We ran DFT-PBE on tetragonal LaAu<sub>2</sub>Si<sub>2</sub> [I4/mmm, No. 139] and found that its energy of formation is -0.67 eV/atom.